First-principles data

Within HSE06, VSc₂C₂(010) surface [C2/c] (9.7 Å film) is found to have a theoretical E_g of 0.00 eV.